Computed values

formula, symmetry, case, method, remark, apparent Hall density at T = 295 K based on the magnitude of the average R_H [×10²² cm⁻³], Hall mobility per nm of mean free path at 295 K [cm² V⁻¹ s⁻¹]
cubic Laves phase ZrMo2, -, geometry optimized at the r²SCAN level, r²SCAN + spin-orbit coupling + Boltzmann transport with a constant mean free path, the same calculation in r2SCAN missed its lab check, 31.1, 0.167
La1 Rh3, P63/mmc, geometry optimized at the r²SCAN level, LAK + Boltzmann transport with a constant mean free path, the same calculation in r2SCAN missed its lab check, 9.23, 0.517
Al3 Pt5, Pbam, "geometry optimized at the r²SCAN level, axis convention c < a < b", PBEsol + Boltzmann transport with a constant mean free path, the same calculation in r2SCAN missed its lab check, 1.11, 2.82
ZrRhSn, P-62c, r2SCAN structure, r²SCAN + Boltzmann transport with a constant mean free path, this method missed its lab check; so anisotropic that a polycrystal's value can lie far from the mean, 0.493, 3.59